Calculated properties

Crystal  Case  Functional  Remark  Mean surface M–(μ_5-O) bond distance [Å]  Average Bader charge on surface O atoms bonded to 5 cations [e]  Mean surface M–(μ_1-OH) distance [Å]  Average q_Bader of surface OH bound to 1 cation [e]
a free-standing (100) film of 8 cation layers cut from rock salt (Fm-3m) AlN  2×2 cell, with 3 H2O taken up on each face per 32 Å² cell  r2SCAN+rVV10  not checked against measurements; it may have no barrier to the lower form; only metastable  2.06  -1.73  1.76  -0.84